At the r2SCAN level, an In atom (bonded to 6 O at 2.10 to 2.25 Å) in a-InGaZnO4 (cooling rate 3 K/ps) (non-defective cell, melt-quench realization 3) (remark: such values missed their lab check, which had only other elements; a learned potential made the glass) shows a ¹¹⁵In nuclear quadrupole coupling constant (C_Q) of -200 MHz and an asymmetry parameter η of the electric field gradient tensor of 0.73.